Crystal & System & Method & Mean net Bader charge of Tm [e] & Mean net Bader charge of Hf [e] & Mean net Bader charge of Zr [e] & Mean net Bader charge of O [e] \\
\hline
P21/c Hf₀.₅Zr₀.₅O₂ with 18.8% of the cations replaced by Tm, charge-balanced by O vacancies at 4.69% site concentration & 0 GPa, Hf₁₃Zr₁₃Tm₆O₆₁ quasirandom supercell, single configuration & r2SCAN+rVV10 & 2.20 & 2.72 & 2.66 & -1.36 \\